When TiO2 (anatase, I41/amd) is measured, the hole mass is 0.8 m_e (298 K). When titanium dioxide in R-3m, #166 is calculated with r2SCAN meta-GGA (remark: doubtful), the direction-averaged hole mass mh (harmonic mean) is 1.351 mₑ.
We ran DFT (PBE) on BST50 in Cm, #8 ((001) in-plane biaxial strain of +1.5%) and found that its direction-averaged hole mass mh (harmonic mean) is 1.374 mₑ, its elastic strain energy is 1.010 meV atom⁻¹ and its mean in-plane stress σ∥ (positive = tensile) is 1.171 GPa.
We ran LDA+U on Bi2FeAlO6 in R3, #146 and found that its direction-averaged hole mass mh (harmonic mean) is 1.861 mₑ and its maximum atom-resolved spin moment is 4.196 μB.
We ran DFT (PBEsol) on Mg4Ga2O7 in P6_3/mmc, #194 and found that its direction-averaged hole mass mh (harmonic mean) is 2.591 mₑ.
When CdB2ZrO6 in R-3 (+2% biaxial strain in the (0001) plane) is calculated with DFT (PBEsol), the direction-averaged hole mass mh (harmonic mean) is 1.181 mₑ, the elastic strain energy is 6.910 meV atom⁻¹ and the mean in-plane stress σ∥ (positive = tensile) is 5.156 GPa.
When AsAlO3 in R3m, #160 (at 6 gigapascals) is calculated with PBEsol+D3(BJ), the direction-averaged hole mass mh (harmonic mean) is 1.299 mₑ.
We ran PBEsol+D3(BJ) on MgCdZn2S4 in Pm (+3% biaxial strain in the (001) plane) and found that its direction-averaged hole mass mh (harmonic mean) is 0.388 mₑ.
When CsBaClI2 in P4/mmm is calculated with DFT (PBE) (remark: doubtful), the direction-averaged hole mass mh (harmonic mean) is 1.605 mₑ.
We ran DFT (PBEsol) on a sheet of Sb2S3 (remark: doubtful: the k-points may have missed a band edge, or a crossing of bands) and found that its direction-averaged hole mass mh (harmonic mean) is 2.204 mₑ.
When HfZrSn3S5Se5 in P3m1 is calculated with PBE+D3(BJ), the direction-averaged hole mass mh (harmonic mean) is 0.337 mₑ.
When beta-bismuth monoiodide ((100) in-plane biaxial strain of +1.2%) is calculated with r²SCAN+D3(BJ) (remark: doubtful), the direction-averaged hole mass mh (harmonic mean) is 0.444 mₑ.
When ordered Ga0.2Al0.8As in Cm, #8 (uniaxial strain ∥ [001]: -3%) is calculated with DFT (PBEsol), the direction-averaged hole mass mh (harmonic mean) is 0.212 mₑ, the elastic strain energy is 8.157 meV atom⁻¹ and the stress along the uniaxial loading direction (positive for tension) is -3.746 GPa.
When PZT 50/50 in P4/mmm, #123 (using the Ba2ZrTiO6 cell parameters) is calculated with DFT (PBE), the direction-averaged hole mass mh (harmonic mean) is 0.464 mₑ.
When Li2TaNbO6 in C2, #5 ((001) in-plane biaxial strain of -1.5%) is calculated with DFT (PBE) (remark: doubtful), the direction-averaged hole mass mh (harmonic mean) is 1.512 mₑ.
When Ga3AlP3As in Cm, #8 (+3% biaxial strain parallel to (001), zero out-of-plane strain) is calculated with DFT (PBE), the direction-averaged hole mass mh (harmonic mean) is 0.169 mₑ, the elastic strain energy is 19.47 meV atom⁻¹ and the mean in-plane stress σ∥ (positive = tensile) is 4.655 GPa.
We ran DFT (PBEsol) on TiSiO4 in Ima2 (remark: doubtful) and found that its direction-averaged hole mass mh (harmonic mean) is 2.056 mₑ.